Simulation summary

tetragonal K2Yb2BiAs (space group P4mm, #99) | r2SCAN+rVV10 | electron mass (in the ab plane): 0.81 m_e | electron mass (along c): 0.63 m_e
triclinic In2SiSeS2 (space group P-1, #2) | r2SCAN+rVV10 | electron mass (at 18° from [10−1]): 0.28 m_e | electron mass (at 9° from the normal to the ac plane): 0.63 m_e | electron mass (at 10° from [101]): 0.77 m_e
monoclinic NpH2F4 (space group P2/m, #10) | r2SCAN+rVV10 | electron mass (along b): 3.9 m_e | electron mass (along a): 17 m_e
monoclinic BaCu2H4 (space group Cc, #9) | r2SCAN | electron mass (at 5° from c): 0.41 m_e | electron mass (at 5° from the normal to the bc plane): 0.73 m_e | electron mass (along b): 1.3 m_e
orthorhombic Dy3InS6 (space group Pnnm, #58) | r2SCAN | electron mass (along c): 0.32 m_e | electron mass (along a): 0.60 m_e | electron mass (along b): 1.6 m_e
orthorhombic RbAg2AsS4 (space group I222, #23) | r2SCAN+rVV10 | electron mass (along a): 0.49 m_e | electron mass (along b): 0.55 m_e | electron mass (along c): 0.59 m_e
tetragonal Cu2ZnGeSe4 (CZGSe) (space group I-4, #82) | r2SCAN | electron mass (in the ab plane): 0.084 m_e | electron mass (along c): 0.074 m_e
monoclinic MgMnCl6 (space group C2, #5) | r2SCAN+U+rVV10 | electron mass (at 9° from [101]): 1.3 m_e | electron mass (along b): 3.6 m_e | electron mass (at 9° from [10−1]): 10 m_e